MnSe$_4$Y$_2$ [Fd$\bar{3}$m, No. 227], Se$_{i}^{×}$ defect, 28-atom supercell by GW (G0W0 from r2SCAN) => calculated widest gap near the Fermi level 1.605 eV, calculated gap between filled and empty levels 1.605 eV
AuHfIn [Cmcm, No. 63], (001) surface plane, 6.8 Å thick by DFT (PBEsol) => density of states within about 0.2 eV of the Fermi level 0.675 states/eV per atom
inverse perovskite AlCCe$_3$, Zn$_{Al}$ defect, 1 out of 8 by DFT (PBEsol) => substitution energy 0.61 eV
ZrNbMoN3 [P-3m1], neutral H interstitial, 48-atom cell, from the pure elements by SG4 (remark: doubtful: it includes the strain energy of another functional's geometry) => formation energy 0.45 eV
PtSi$_2$Ti [Pmn2$_1$, No. 31], (010) surface plane, 11.1 Å thick by HSE06 hybrid DFT (remark: doubtful: it includes the strain energy of another functional's geometry) => surface energy 1.68 J/m²
BaRh2Ge2 [I4/mmm], (101) surface, 7.9 Å film by DFT-LDA => density of states within about 0.2 eV of the Fermi level 0.702 states/eV per atom
TiBi [P213] by vdW-DF-C09 (remark: doubtful: it includes the strain energy of another functional's geometry) => formation energy -0.17 eV per atom
fluorite-type PtAl2 [Fm-3m], Li substituting for Pt, 1 in 16 by MS0 => density of states within about 0.4 eV of the Fermi level 0.362 states/eV per atom